Simulation summary

Hg3S2Te in P3m1; PBEsol; bulk elastic modulus 51 GPa
WNb2Al in P4/mmm; HSE06; bulk elastic modulus 196 GPa
ZrV2N in P4/nmm; PBEsol; bulk elastic modulus 220 GPa
V6WSn in Pm-3; PET-OMat-S (machine-learned potential); bulk elastic modulus 179 GPa
MgHg5ZnTe7 in R3m; PBEsol; bulk elastic modulus 42 GPa
Ba4SbTe2Br in I4/mmm; PBEsol; bulk elastic modulus 29 GPa
MgLiAgTiSe4 in I-4; SOGGA; bulk elastic modulus 43 GPa
Y2O2ClBr in P4mm; MACE-MPA-0 (machine-learned potential) (remark: doubtful: it relaxed to a cell whose proportions differ from the given one's by over 8%); bulk elastic modulus 33 GPa
Bi7SbSe12 in Pm; PET-OMat-S+D3(BJ) (machine-learned potential); bulk elastic modulus 39 GPa
Ca4Co in Pm-3m; PBEsol; bulk elastic modulus 27 GPa
Cs2K2GaI5 in C2; PBEsol; bulk elastic modulus 11 GPa
AgGeNO in Pmmn; PBEsol; bulk elastic modulus 122 GPa
Mo3Cu in Immm; MACE-MPA-0 (machine-learned potential); bulk elastic modulus 206 GPa
V4W in R-3m; PBEsol; bulk elastic modulus 219 GPa
Na2TaNb5O16 in P1; PBEsol (remark: doubtful: the cell isn't fully relaxed); bulk elastic modulus 107 GPa
Sr2STe in R-3m; PET-OMAD-S (machine-learned potential); bulk elastic modulus 45 GPa
Li2BaCaSb2 in P-3m1; PBEsol; bulk elastic modulus 37 GPa
Ag2Pt5Cu in I4/mmm; EAM (force field); bulk elastic modulus 243 GPa
Ge5S3Se2 in R-3m; PET-MAD-S 1.6 (machine-learned potential); bulk elastic modulus 57 GPa
TiCoNiAl in Pmmm; PET-OMat-S (machine-learned potential); bulk elastic modulus 155 GPa
NiWTe in P3m1; r2SCAN+rVV10; bulk elastic modulus 124 GPa
Sc4P3Se in Pm-3m; PET-OMAD-S (machine-learned potential); bulk elastic modulus 93 GPa
Sr2Ni2In5Sn in C2; MACE-MPA-0 (machine-learned potential); bulk elastic modulus 48 GPa
Sr2PdAuN in P4/mmm; HSE06; bulk elastic modulus 63 GPa